| Formula | Space group | System | Functional | Remark | Result |
|---|---|---|---|---|---|
| polar orthorhombic (Pca21) HfO₂ with La on 6.25% of the cation sites and H on 3.12% of the anion sites | - | fully relaxed, one Hf₃₀La₂O₆₂H₂ special quasirandom structure (SQS), single-domain, x_1 along the long axis and x_3 along P, with P referenced to fluorite | r2SCAN | not checked against measurements | second-order elastic constant C44 93 GPa; second-order elastic constant C55 83 GPa; second-order elastic constant C66 121 GPa |
| Ge(100)-(2×1), with one F on each dimer atom | - | etch step (*Ge)2(*GeF)GeF + H2O(g) + H2O(g) → (*Ge)2(*GeF)Ge(OH) + HF(g) + H2O(g) (H2O replacing F, with a second H2O as the proton's relay), 1.28 nm² cell | HSE06-D3(BJ)//r2SCAN+rVV10 | not checked against measurements | simultaneous adsorption energy of both reactant molecules (below zero when bound) -1.33 eV; ΔE (separated reactants → separated products) 0.13 eV; reaction energy before product desorption (relative to isolated reactants) -1.16 eV; ΔE_des for removal of both gas-phase products 1.29 eV |
| TiSi | Pnma, No. 62 | free-standing wire, 1.02 nm across and running along [010],, 20 atoms per unit cell, composition Ti₁₀Si₁₀ | PBEsol on rescaled r2SCAN geometries | - | DOS at EF 0.598 states/(eV atom) |
| hydroxylated monoclinic HfO₂(1̄11), with 2.3 terminal OH and 2.3 bridging OH per nm² | - | reaction O-Mg(C5H5)* + H2O → O-Mg(OH)* + CpH (co-reactant's ligand exchange; following O-H* + MgCp2 → O-Mg(C5H5)* + CpH; the grafted Mg is bonded to two O and one OH of the surface), in-plane supercell area of 1.31 nm² | r2SCAN+rVV10 | - | pre-reaction HOMO level of the slab relative to E_vac -5.82 eV; position of the initial slab's lowest empty electronic state relative to E_vac -2.11 eV; energy of the slab's highest occupied state with respect to vacuum after reaction and desorption of any gaseous byproduct -6.58 eV; slab ε_LUMO referenced to the vacuum level (after the step, any evolved gas removed) -1.83 eV |
| TiB₂ | P6/mmm, No. 191 | Cd atom occupying a Ti lattice site | optB86b-vdW on r2SCAN geometries | not checked against measurements; may not be converged with the cell's size | defect formation energy of dissolved Cd, chemical potentials fixed by bulk Cd and bulk Ti 6.78 eV |
| Al₃Nb | I4/mmm, No. 139 | chlorine trapped by the niobium vacancy, Cl adjacent to 8 Al | RPBE on rescaled r2SCAN geometries | not checked against measurements | Eb of interstitial Cl to the vacancy (no ZPE, Eb > 0 for attraction) 4.43 eV; trapping energy of interstitial chlorine at the vacancy (positive if trapping is favourable, including r2SCAN zero-point energy) 4.45 eV |
| bare TiN (100) substrate | - | O atom (in CO; bonded to C) of the adsorbed product of the step CCTBA → CO* + C11H10Co2O5* (CCTBA dissociates at its Co-C bond), adsorbed at a surface density of 0.86 × 10¹⁴ per cm² | RPBE ΔSCF on r2SCAN+rVV10 geometries | not checked against measurements; the product may have lower forms | ΔEB(O 1s) + Φ(adsorbate-free surface), relative to gaseous Co2(CO)6(HC≡CtBu), O bonded to C -3.56 eV |
| GaP (F-43m) at a substitutional C doping level of 3.9×10²⁰ cm⁻³ (P-site dopant fraction x = 1.56%) | - | periodic neutral impurities, r2SCAN lattice of the undoped host, spin-orbit coupling neglected | LAK on r2SCAN geometries | not checked against measurements | Fermi velocity relative to that of the undoped band, corrected for supercell zone folding 0.98; Bloch spectral weight of the unfolded band at the Fermi level EF 99 %; carbon admixture in the band at the Fermi energy 1.5 %; projected weight of the undoped band on the atom to be replaced, at the Fermi surface 1.1 % |
| N-covered Si(100) at 6.8 N atoms/nm², starting from the clean p(2×2) buckled-dimer surface | - | surface area of 1.18 nm² per cell | r2SCAN+rVV10 | a rebuilt layer, which a real surface needn't reach | initial mean Bader charge of surface Si later bonded to 2 added N 0.08 e; post-modification mean Bader charge of surface Si bound to 2 added N 1.55 e; mean Si–Si back-bond length before modification, for back bonds that stay intact, surface Si bonded to 2 of the added N 2.359 Å; mean d(Si–Si) of intact back bonds, post-modification, surface Si with 2 added N 2.349 Å |
| 6-layer WS₂ stacked AbA BcB CaC BcB AbA BcB from bottom to top | - | stacking listed bottom to top, anions in uppercase | rev-vdW-DF2 with spin-orbit coupling | not checked against measurements | absolute Γ-point VBM position (referenced to the vacuum above) -5.324 eV; VBM weight on layer 1 from the bottom 3 %; VBM weight on layer 2 from the bottom 21 %; VBM weight on layer 3 from the bottom 40 %; VBM weight on layer 4 from the bottom 26 %; VBM weight on layer 5 from the bottom 8 % |
| 3C-SiC | F-43m | O on C's site next to a vacancy of Si, in its lowest form at each charge | HSE06 | the spin is unsure; not checked against measurements | acceptor ionization energy (0/−) 2.18 eV; pressure coefficient of the energy separation from the VBM up to the (0/-1) level 4 meV/GPa; pressure dependence of the (0/-1) level depth below EC, d(EC − ET)/dP -6 meV/GPa |
| GeO₂/Ge(001) stack | - | interstitial H (charge +1; 4.1 Å into the Ge from the interface; nearest its centre are H at 0.0 Å, Ge at 1.7 Å and Ge at 1.7 Å) in a stack | PBEsol on HSE06 geometries | atoms' shifts narrowly missed their lab check; one small model of the interface | defect-induced initial-state Ge 2p binding-energy shift averaged over 2 atoms 1.7 Å from the defect center 0.63 eV; initial-state Ge 2p BE with the defect minus that without it, for one atom 3.1 Å from the defect center 0.29 eV; defect-induced initial-state Ge 2p binding-energy shift averaged over 3 atoms 3.2 Å from the defect center 0.28 eV; initial-state Ge 2p BE with the defect minus that without it, for one atom 3.3 Å from the defect center 0.28 eV; initial-state Ge 2p BE with the defect minus that without it, for one atom 3.4 Å from the defect center 0.29 eV; defect-induced initial-state Ge 2p binding-energy shift averaged over 3 atoms 4.0 Å from the defect center 0.24 eV |
| sphalerite-structure GaN:(Ca,Nb) with 16.7 at.% Ca and 8.33 at.% Nb relative to all cations | - | zero stress, one Ga₃₆Ca₈Nb₄N₄₈ special quasirandom structure (SQS) | PBEsol | not checked against measurements | lattice parameter a 4.643 Å |
| monoclinic ZrO₂ | P2₁/c, No. 14 | Sc-Ge pair (Sc_Zr–Ge_Zr), charge 0, spin 1/2, about C1 symmetry, nucleus: Zr with 7 O at 2.08 to 2.22 Å, 3.17 Å from the atom with the most spin | r2SCAN on HSE06 geometries | a lower, rearranged state exists; the isotropic part lacks core polarization; in a test radical the isotropic part was over 25% off the all-electron value | b(⁹¹Zr) (axial hf coupling, A∥ = a + 2b) 0.27 MHz |
| 2H-MoTe₂ | P6₃/mmc, No. 194 | Ta interstitial | r2SCAN+rVV10 | - | tantalum Bader net charge at a total defect charge of 0 1.14 e; tantalum Bader net charge at a total defect charge of -1 1.14 e |
| a-HfSiO₄ | - | reaction Hf-O + HBr → Hf-Br + H-O of one molecule with one Hf-O bond, at one 1.99 Å bond picked for a low transition state, with the attacked Hf bonded to 5 O, and the leaving O to 1 Si and 1 Hf at an angle of 109° to the bond, with the molecule beside it, before it reacts | r2SCAN+rVV10 | a learned potential made the glass | attacked-Hf Bader charge 2.60 e; Bader charge of the leaving oxygen -1.46 e; q_Bader(Br of the molecule) -0.23 e; transferred-H Bader charge 0.23 e |